Calculated properties

When TaMnNiRh [I4̄m2] (uniaxial strain ε = +1.5% along [001]) is calculated with DFT (PBEsol), the atomic volume is 13 Å³ per atom.